First-principles data

PtTi3 (Pm-3n, #223), +1.5% shear deformation between [001] and [110] | r2SCAN | average nearest-neighbor distance: 2.581 Å | shortest Ti–X distance (X in the first shell): 2.511 Å | longest center-to-vertex distance in the Ti coordination polyhedron: 3.092 Å
TiPdCu (I4mm), on the lattice of HfPdCu | r2SCAN | average nearest-neighbor distance: 2.737 Å | mean distance between the titanium site and the 10 closest atoms: 2.765 Å
YScF6 (Fm-3m), on the lattice of YGaF6 | HSE06 | average nearest-neighbor distance: 1.979 Å | mean distance between the scandium site and the 6 closest atoms: 1.962 Å
ordered Mg0.5Zn0.5KF3 (Fm-3m, #225), using the MgZnTl2F6 cell parameters | r2SCAN | average nearest-neighbor distance: 2.208 Å | mean distance between the potassium site and the 12 closest atoms: 2.899 Å
Cu2SiS2Se (Imm2, #44), using the Cu2GeS2Se cell parameters | r2SCAN | average nearest-neighbor distance: 2.230 Å | mean distance between the silicon site and the 4 closest atoms: 2.269 Å
ZB InP, +2.4% shear deformation between [110] and [001] | r2SCAN | average nearest-neighbor distance: 2.548 Å | shortest In–X distance (X in the first shell): 2.548 Å | longest center-to-vertex distance in the In coordination polyhedron: 2.568 Å
ZrNbN2 (P-6), on the lattice of ZrWN2 | r2SCAN | average nearest-neighbor distance: 2.111 Å | mean first-shell distance at the Nb site: 2.128 Å
wurtzite InN (P6_3mc, #186), -4.5% biaxial strain in (10-10), no Poisson relaxation | r2SCAN | average nearest-neighbor distance: 2.099 Å | shortest In–X distance (X in the first shell): 2.099 Å | longest center-to-vertex distance in the In coordination polyhedron: 2.111 Å
Ta2CO (P4/mmm, #123), using the Zr2CO cell parameters | r2SCAN | average nearest-neighbor distance: 2.315 Å | mean distance between the tantalum site and the 6 closest atoms: 2.321 Å
Ir2TiSc (Cmmm, #65), using the ScHfIr2 cell parameters | r2SCAN | average nearest-neighbor distance: 2.812 Å | mean distance between the titanium site and the 14 closest atoms: 2.997 Å
Ti2PtAu (P4/mmm), on the lattice of Ti2PtPd | PBEsol | average nearest-neighbor distance: 2.753 Å | mean distance between the gold site and the 12 closest atoms: 2.765 Å
In5Ge (Cmmm, #65), using the In5Sn cell parameters | r2SCAN | average nearest-neighbor distance: 3.202 Å | mean distance between the germanium site and the 12 closest atoms: 3.302 Å
L12 Pd3Sn (Pm-3m), +1.5% biaxial strain in the (111) plane, other dimensions held | r2SCAN | average nearest-neighbor distance: 2.843 Å | shortest Sn–X distance (X in the first shell): 2.843 Å | longest center-to-vertex distance in the Sn coordination polyhedron: 2.872 Å
BeAuVO4 (I-4), on the lattice of BeAgVO4 | r2SCAN | average nearest-neighbor distance: 1.743 Å | mean distance between the gold site and the 4 closest atoms: 2.350 Å
Pt4Pd3Si (I4/mmm), +2.25% shear strain between [110] and [001] | r2SCAN | average nearest-neighbor distance: 2.665 Å | shortest Pt–X distance (X in the first shell): 2.632 Å | longest center-to-vertex distance in the Pt coordination polyhedron: 2.849 Å
TaMoRu3Ag3 (P-6m2), on the lattice of TaMoRu3Pt3 | r2SCAN | average nearest-neighbor distance: 2.724 Å | mean distance between the silver site and the 12 closest atoms: 2.753 Å
BaZrP2O8 (C2/m), on the lattice of BaGeP2O8 | HSE06 | average nearest-neighbor distance: 1.654 Å | mean distance between the zirconium site and the 6 closest atoms: 2.044 Å
Co2CaGe2 (I4/mmm, #139), using the BaCo2Ge2 cell parameters | PBEsol | average nearest-neighbor distance: 2.530 Å | mean distance between the calcium site and the 22 closest atoms: 3.613 Å
GeCO2Cl (C2/m, #12), using the PbCO2Cl cell parameters | r2SCAN | average nearest-neighbor distance: 1.629 Å | mean distance between the germanium site and the 4 closest atoms: 2.327 Å
CuAu-type In0.5Ga0.5P, +1% uniaxial deformation along [001], cell otherwise fixed | r2SCAN | average nearest-neighbor distance: 2.433 Å | shortest Ga–X distance (X in the first shell): 2.397 Å | longest center-to-vertex distance in the Ga coordination polyhedron: 2.397 Å
CuRuMo (I4mm, #107), using the TaRuCu cell parameters | r2SCAN | average nearest-neighbor distance: 2.657 Å | mean distance between the molybdenum site and the 10 closest atoms: 2.689 Å
In2Rh (P4/mmm, #123), using the CoIn2 cell parameters | r2SCAN | average nearest-neighbor distance: 2.659 Å | mean distance between the rhodium site and the 10 closest atoms: 2.709 Å
BaLaAuS3 (Cmcm), on the lattice of BaLaAgS3 | HSE06 | average nearest-neighbor distance: 2.693 Å | mean distance between the gold site and the 4 closest atoms: 2.554 Å
TiTaNb6 (Amm2), on the lattice of TiTaW6 | r2SCAN | average nearest-neighbor distance: 2.728 Å | mean distance between the niobium site and the 8 closest atoms: 2.750 Å